Task: estimate the rev-vdW-DF2 result for CNH$_{2}$(ads) → NH$_{2}$(ads) + C(ads) on Al-terminated Al$_{3}$Ta(110) (remark: not checked against measurements).
Answer: reaction energy (each species adsorbed separately) -0.66 eV

Task: estimate the r2SCAN+rVV10//rev-vdW-DF2 result for HCOO* → CO$_{2}$* + H* on Ir(211) (remark: not checked against measurements).
Answer: reaction energy (each species adsorbed separately) 0.15 eV